Task: estimate the GGA-PBEsol result for In2NiPd6 in C2/m, No. 12.
Answer: density of states within about 0.2 eV of the Fermi energy 0.601 states/eV per atom

Q: What does WC give for OTi6 in P-31m, No. 162 (-1% [0001] uniaxial strain)?
A: The calculated band gap is 0.00 eV.

Q: What does rVV10 give for GeSeTe in Immm, No. 71 (P = 4.5 GPa)?
A: The unit cell dimension a is 3.626 Å, the lattice parameter b is 7.452 Å, the unit cell dimension c is 12.28 Å, the density ρ is 5.590 g cm⁻³ and the average nearest-neighbour interatomic distance is 2.508 Å.
In the lab, GeSeTe (α) at ambient pressure shows a density of 5.6 g/cm³.

Q: What does r²SCAN give for FeMn3Nb4 in Pmmm, No. 47 (+1.6% (010) biaxial strain)?
A: The density of states within about 0.2 eV of the Fermi energy is 0.532 states/eV per atom, the degree of spin polarisation around EF is 43.12 % and the largest atomic spin magnetic moment is 1.680 μB.

Task: estimate the MS2 result for C5Nb2Si2Ti in P3m1, No. 156.
Answer: density of states within about 0.2 eV of the Fermi energy 0.377 states/eV per atom

Task: estimate the PET-OMat-S (machine-learned potential) result for FeLiS2 in I-42d, No. 122.
Answer: average volume per atom 18.6 A^3/atom

Task: estimate the r²SCAN result for GaAl4As2Sb3 in I-4m2 (-0.5% biaxial strain in the (001) plane).
Answer: directional harmonic mean hole mass ⟨1/mh*⟩⁻¹ 0.200 m_0, strain energy Es 0.426 meV atom⁻¹ and ⟨σ∥⟩ (tension positive) -0.499 GPa

Q: What does GGA-PBEsol give for Br5ClCrCs2 in I4mm, No. 107?
A: The ΔHf is -1.35 eV/atom.

Q: What does LDA give for HfK2Se4Sn in P-1, No. 2 (remark: doubtful: it includes the strain energy of another functional's geometry)?
A: The ΔHf is -1.07 eV/atom.

Task: estimate the GGA-PBEsol result for Fe4NiPt in P6/mmm, No. 191 (+2% (0001) biaxial strain).
Answer: density of states within about 0.2 eV of the Fermi energy 1.373 states/eV per atom, degree of spin polarisation around EF 20.92 %, largest atomic spin magnetic moment 2.025 μB, orbital moment m_orb of the most strongly magnetic element 0.061 μB, strain energy Es 12.62 meV atom⁻¹ and ⟨σ∥⟩ (tension positive) 8.448 GPa

Q: What does TASK give for HgS in R3m, No. 160?
A: The directional harmonic mean hole mass ⟨1/mh*⟩⁻¹ is 0.125 m_0.

Q: What does PET-OMAD-S (machine-learned potential) give for Pt3Cu2 in R-3m?
A: The ΔHf is -0.05 eV/atom.

Q: What does GGA-PBEsol give for GeMgTe2 in P4/mmm, No. 123?
A: The average volume per atom is 25.7 A^3/atom.

Q: What does PET-OMat-S (machine-learned potential) give for IrNiSr in Imma, No. 74 (+0.8% [100] uniaxial strain)?
A: The average volume per atom is 18.3 A^3/atom.

Task: estimate the rev-vdW-DF2 result for Ga4In2SeTe5 in Cm, No. 8 (-1.5% (010) biaxial strain).
Answer: strain energy Es 2.338 meV atom⁻¹ and ⟨σ∥⟩ (tension positive) -0.762 GPa

Q: What does GGA-PBEsol give for O9Pb3SnTiZr in Cm, No. 8 (-1% (010) biaxial strain)?
A: The average volume per atom is 13.4 A^3/atom.

Q: What does r2SCAN+rVV10 give for NiPdPt10 in P2/m, No. 10?
A: The magnetization M is 0.16 μB per atom.

Task: estimate the GGA-PBEsol result for Al8AsN4P2Sb in Cm, No. 8.
Answer: calculated band gap 0.00 eV

Q: What does GGA-PBEsol give for Al2FeMn2Ti2V in P-4m2, No. 115 (remark: doubtful)?
A: The average volume per atom is 13.0 A^3/atom.

Q: What does HSE give for Hf5Se4 in I4/m?
A: The average volume per atom is 21.2 A^3/atom.

Task: estimate the r²SCAN result for Hg3Se5TeZn3 in C2/m, No. 12.
Answer: density of states within about 0.4 eV of the Fermi energy 0.250 states/eV per atom

Q: What does r2SCAN+SOC give for Mg2Pt4B in Cmmm (-2% biaxial strain in the (001) plane)?
A: The density of states within about 0.2 eV of the Fermi energy is 0.283 states/eV per atom.

Q: What does HSE give for Hg3PbSeTe3 in Pmm2, No. 25?
A: The calculated band gap is 1.01 eV.

Q: What does r2SCAN+D3(BJ) give for ordered AlSe0.5S0.5 in P-6m2, No. 187 (remark: without LO-TO splitting)?
A: The maximum zone-center phonon frequency (no LO-TO splitting) is 488 cm-1.